Simulation summary

## SrSnZnSb2 [Cmc21]
r2SCAN results
formation enthalpy: -0.47 eV atom⁻¹

## scheelite-type BaMoO4 [I41/a], -1.5% biaxial strain in the (001) plane
TASK results
calculated E_g: 5.07 eV
lab value: unstrained BaMoO4 (scheelite, I41/a): optical gap = 4.5 eV (powder, ball-milled 5 h at 500 rpm, crystallite size 24 nm, UV-Vis absorption)

## KBi2NbO6 [R3]
r2SCAN results
median energy of optical excitations: 6.181 eV

## PbVO3 [P21/m], spins ferromagnetic
ωB97X results
net magnetic moment μ: 0.20 μB/atom